Crystal  Space group  Case  Theory  Remark  Defect formation energy of the +2 charge state for E_F at the valence band edge [eV]
CuAg<sub>2</sub>AsO<sub>4</sub>  P1, No. 1  Nd incorporated on the Ag sublattice, under growth conditions most conducive to the defect, on the 1a site at (0.17, 0.75, 0.53)  r²SCAN with HSE06 band edges  further charges may be stable  1.54